Relaxed structures from a DFT study of tmm adsorbed on Hf/N-terminated HfN(100)

They can include metastable forms and reference structures, such as a clean host or a free molecule. Learned potentials proposed many of the starting structures, and made any amorphous part.

A slab (C4H6Hf40N40), relaxed in rev-vdW-DF2 with the first 40 atoms held:
90
Lattice="10.1277 0 0 0 10.1277 0 0 0 22.5" pbc="T T F"
N 0.01 0 6
Hf 5.074 0 6
N 3.048 1.013 6
Hf 8.112 1.013 6
Hf 1.023 2.026 6
N 6.087 2.026 6
Hf 4.061 3.038 6
N 9.125 3.038 6
N 2.035 4.051 6
Hf 7.099 4.051 6
Hf 0.01 5.064 6
N 5.074 5.064 6
Hf 3.048 6.077 6
N 8.112 6.077 6
N 1.023 7.089 6
Hf 6.087 7.089 6
N 4.061 8.102 6
Hf 9.125 8.102 6
Hf 2.035 9.115 6
N 7.099 9.115 6
Hf 0.01 0 8.265
N 5.074 0 8.265
Hf 3.048 1.013 8.265
N 8.112 1.013 8.265
N 1.023 2.026 8.265
Hf 6.087 2.026 8.265
N 4.061 3.038 8.265
Hf 9.125 3.038 8.265
Hf 2.035 4.051 8.265
N 7.099 4.051 8.265
N 0.01 5.064 8.265
Hf 5.074 5.064 8.265
N 3.048 6.077 8.265
Hf 8.112 6.077 8.265
Hf 1.023 7.089 8.265
N 6.087 7.089 8.265
Hf 4.061 8.102 8.265
N 9.125 8.102 8.265
N 2.035 9.115 8.265
Hf 7.099 9.115 8.265
Hf 8.101 0.998 10.534
Hf 1.022 2.024 10.533
Hf 4.072 3.054 10.534
Hf 7.082 4.056 10.53
Hf 0.015 5.059 10.526
Hf 3.078 6.079 10.529
Hf 6.067 7.099 10.498
Hf 9.102 8.116 10.526
Hf 2.047 9.111 10.525
Hf 5.083 10.108 10.533
N 3.057 1.015 10.564
N 6.084 2.021 10.574
N 9.116 3.035 10.561
N 2.045 4.056 10.56
N 5.08 5.069 10.593
N 8.108 6.079 10.556
N 1.023 7.09 10.562
N 4.058 8.103 10.56
N 7.094 9.11 10.593
N 0.008 10.124 10.56
N 6.093 7.086 12.635
Hf 0.006 0.002 12.713
Hf 3.04 1.016 12.709
Hf 6.088 2.026 12.722
Hf 9.133 3.044 12.709
Hf 2.036 4.049 12.714
Hf 8.128 6.067 12.697
Hf 1.016 7.084 12.704
N 5.074 0.013 12.826
N 7.107 4.046 12.831
N 3.045 6.074 12.822
Hf 4.02 8.122 12.847
N 9.125 8.095 12.826
N 2.021 9.121 12.838
N 8.102 1 12.857
N 1.02 2.024 12.859
N 4.069 3.053 12.857
N 0.017 5.06 12.856
Hf 5.107 5.114 12.916
Hf 7.078 9.058 12.917
C 5.571 5.92 15.201
C 4.235 8.015 15.244
C 6.713 8.204 15.201
C 5.513 7.377 15.274
H 6.54 5.504 15.521
H 7.627 7.679 15.522
H 3.385 7.414 15.588
H 4.206 9.056 15.588
H 4.755 5.441 15.766
H 6.606 9.145 15.766

A slab (C4H6Hf40N40), relaxed in rev-vdW-DF2 with the first 40 atoms held:
90
Lattice="10.1277 0 0 0 10.1277 0 0 0 22.5" pbc="T T F"
N 0.01 0 6
Hf 5.074 0 6
N 3.048 1.013 6
Hf 8.112 1.013 6
Hf 1.023 2.026 6
N 6.087 2.026 6
Hf 4.061 3.038 6
N 9.125 3.038 6
N 2.035 4.051 6
Hf 7.099 4.051 6
Hf 0.01 5.064 6
N 5.074 5.064 6
Hf 3.048 6.077 6
N 8.112 6.077 6
N 1.023 7.089 6
Hf 6.087 7.089 6
N 4.061 8.102 6
Hf 9.125 8.102 6
Hf 2.035 9.115 6
N 7.099 9.115 6
Hf 0.01 0 8.265
N 5.074 0 8.265
Hf 3.048 1.013 8.265
N 8.112 1.013 8.265
N 1.023 2.026 8.265
Hf 6.087 2.026 8.265
N 4.061 3.038 8.265
Hf 9.125 3.038 8.265
Hf 2.035 4.051 8.265
N 7.099 4.051 8.265
N 0.01 5.064 8.265
Hf 5.074 5.064 8.265
N 3.048 6.077 8.265
Hf 8.112 6.077 8.265
Hf 1.023 7.089 8.265
N 6.087 7.089 8.265
Hf 4.061 8.102 8.265
N 9.125 8.102 8.265
N 2.035 9.115 8.265
Hf 7.099 9.115 8.265
Hf 8.108 1 10.525
Hf 1.021 2.025 10.533
Hf 4.056 3.032 10.527
Hf 7.113 4.073 10.525
Hf 10.123 5.074 10.534
Hf 3.053 6.093 10.53
Hf 6.096 7.108 10.498
Hf 9.105 8.093 10.533
Hf 2.051 9.104 10.534
Hf 5.076 10.097 10.529
N 3.054 1.002 10.56
N 6.087 2.025 10.562
N 9.121 3.039 10.56
N 2.032 4.059 10.561
N 5.076 5.068 10.556
N 8.107 6.082 10.593
N 1.018 7.091 10.574
N 4.066 8.095 10.593
N 7.1 9.117 10.56
N 0.012 10.119 10.564
N 6.083 7.083 12.634
Hf 0.013 0.007 12.709
Hf 3.046 1.011 12.714
Hf 6.081 2.032 12.704
Hf 9.127 3.041 12.713
Hf 2.041 4.043 12.709
Hf 5.064 5.048 12.698
Hf 1.023 7.087 12.722
N 5.071 0.003 12.823
N 8.118 1.026 12.839
N 7.093 4.049 12.825
N 3.043 6.068 12.83
N 9.137 8.1 12.827
Hf 7.119 9.153 12.848
N 1.021 2.027 12.86
N 4.057 3.03 12.857
N 10.124 5.073 12.857
Hf 8.055 6.096 12.915
Hf 4.11 8.068 12.915
N 2.05 9.106 12.857
C 7.192 6.448 15.2
C 4.912 7.594 15.2
C 7.01 8.926 15.243
C 6.368 7.65 15.274
H 6.663 5.533 15.515
H 4.494 6.625 15.518
H 8.052 8.952 15.588
H 6.411 9.777 15.59
H 8.132 6.547 15.767
H 4.432 8.409 15.765

A slab (C4H6Hf40N40), relaxed in rev-vdW-DF2 with the first 40 atoms held:
90
Lattice="10.1277 0 0 0 10.1277 0 0 0 22.5" pbc="T T F"
N 0.01 0 6
Hf 5.074 0 6
N 3.048 1.013 6
Hf 8.112 1.013 6
Hf 1.023 2.026 6
N 6.087 2.026 6
Hf 4.061 3.038 6
N 9.125 3.038 6
N 2.035 4.051 6
Hf 7.099 4.051 6
Hf 0.01 5.064 6
N 5.074 5.064 6
Hf 3.048 6.077 6
N 8.112 6.077 6
N 1.023 7.089 6
Hf 6.087 7.089 6
N 4.061 8.102 6
Hf 9.125 8.102 6
Hf 2.035 9.115 6
N 7.099 9.115 6
Hf 0.01 0 8.265
N 5.074 0 8.265
Hf 3.048 1.013 8.265
N 8.112 1.013 8.265
N 1.023 2.026 8.265
Hf 6.087 2.026 8.265
N 4.061 3.038 8.265
Hf 9.125 3.038 8.265
Hf 2.035 4.051 8.265
N 7.099 4.051 8.265
N 0.01 5.064 8.265
Hf 5.074 5.064 8.265
N 3.048 6.077 8.265
Hf 8.112 6.077 8.265
Hf 1.023 7.089 8.265
N 6.087 7.089 8.265
Hf 4.061 8.102 8.265
N 9.125 8.102 8.265
N 2.035 9.115 8.265
Hf 7.099 9.115 8.265
Hf 5.064 0.02 10.533
Hf 8.1 1.017 10.525
Hf 1.045 2.012 10.526
Hf 4.08 3.029 10.498
Hf 7.069 4.048 10.529
Hf 0.004 5.069 10.526
Hf 3.065 6.072 10.53
Hf 6.076 7.074 10.534
Hf 9.125 8.104 10.533
Hf 2.046 9.13 10.534
N 0.011 0.004 10.56
N 3.054 1.018 10.593
N 6.089 2.025 10.56
N 9.125 3.038 10.562
N 2.04 4.048 10.556
N 5.067 5.058 10.593
N 8.102 6.071 10.56
N 1.031 7.093 10.561
N 4.063 8.107 10.574
N 7.091 9.113 10.564
N 4.055 3.042 12.634
Hf 9.132 3.044 12.704
Hf 2.02 4.061 12.698
Hf 8.111 6.079 12.714
Hf 1.015 7.083 12.709
Hf 4.059 8.102 12.722
Hf 7.107 9.112 12.709
Hf 0.013 10.125 12.713
N 8.126 1.007 12.838
N 1.022 2.032 12.825
Hf 6.126 2.006 12.848
N 7.103 4.054 12.822
N 3.04 6.082 12.831
N 5.073 10.115 12.827
Hf 3.069 1.07 12.916
Hf 5.041 5.014 12.915
N 0.002 5.068 12.857
N 6.078 7.075 12.857
N 9.127 8.104 12.86
N 2.045 9.128 12.857
C 3.427 1.931 15.2
C 5.906 2.109 15.243
C 4.577 4.21 15.201
C 4.631 2.753 15.275
H 2.514 2.463 15.514
H 3.61 4.629 15.522
H 5.931 1.067 15.585
H 6.759 2.705 15.59
H 3.525 0.992 15.769
H 5.397 4.689 15.762
